crystal; symmetry; system; method; result; lab value
Ga4GeSb2Te; I-4; -; derived from HSE06, and from the study of doping limits (r²SCAN, against HSE06's band edges); span between the two doping limits 0.40 eV; -
Cd12Zn4TeSe15; R3m; -; r²SCAN+rVV10; energy of formation -0.7 eV per atom; -
Sc5Si6; Cmmm; -; r²SCAN; energy of formation -0.8 eV per atom; -
arsenopyrite-type RhSb2; -; (11-1) facet; r²SCAN; surface energy 1.2 J/m²; -
Ca4GeN4; P21/c; interstitial silver; r²SCAN, against HSE06's band edges; "defect's donor level, below the conduction-band bottom 0.78 eV; defect's deepest level, from the nearer band edge 0.78 eV"; -
InSn2I5; I4/mcm; -; r²SCAN+rVV10; energy of formation -0.5 eV per atom; -
ZnB2C8N8; P-3m1; -; HSE; theoretical least direct gap 7.50 eV; -
Pb5HfTi4O15; Cm; -; r²SCAN+U; "shear modulus 46 GPa; Young's modulus 117 GPa"; -
CuIn2PSe2; I-4m2; -; r²SCAN; bulk modulus 63 GPa; -
ZnAlSbTe; Pmn21; -; HSE06+D3; volume 28 Å³ per atom; -
rock-salt SnAs; -; (100) facet; r²SCAN+rVV10; surface energy 0.6 J/m²; -
Y4CSe3; I4/mmm; -; r²SCAN; share of the equilibrium shape on {001} 24.7 %; -
Pb3(PO4)2; C2/c; -; r²SCAN; theoretical band gap 3.9 eV; -
cubic ReO3; -; without spin polarization; r²SCAN; "density 7.40 g/cm³; cohesive energy 5.78 eV/atom; states at Fermi level 0.21 per eV per atom"; ReO3 (Pm-3m): density 7.43 g/cm³
Fe5Ga3; Cmmm; (221) facet; r²SCAN; work function 4.7 eV; -
Ru2Be2Al; P4/mbm; -; r²SCAN; "density 7.50 g/cm³; energy above competing phases -66 meV/atom; cohesive energy 5.37 eV/atom; states at Fermi level 0.17 per eV per atom"; -